Si: the Si(001) surface with 1 Cl, 1 P and 4 H added, structure 02f9cf; PBEsol; energy from the start -0.30 eV
Al2O3: α-Al2O3 with 1 N added and 3 O removed, in charge state +1, structure ee518d; PBEsol; energy from the start -0.45 eV
HfO2: monoclinic HfO2 with 1 F and 2 H added, and 1 O removed, in charge state +1, structure 9ef34f; PBEsol; energy from the start -0.38 eV
SiC: 4H-SiC with 2 C and 3 O added, in charge state −1, structure 5bd6dd; r2SCAN; energy from the start -5.68 eV
MgO: MgO with 2 B and 1 N added, and 1 Mg and 1 O removed, in charge state +1, structure 2a91cc; r2SCAN; energy from the start -6.00 eV
SiO2: α-quartz with 1 Al, 1 C and 3 H added, and 2 Si removed, in charge state −1, structure 136bd1; PBEsol; energy from the start -0.24 eV